Computed values

When reacted WOCl4 (split into Cl3OW (on Ru) and Cl (on Ru)) on pristine Ru(0001) (θ = 0.99 nm⁻²) is calculated with r²SCAN on r²SCAN+rVV10 geometries (remark: other products may be lower), the work function with the adsorbate present is 5.13 eV.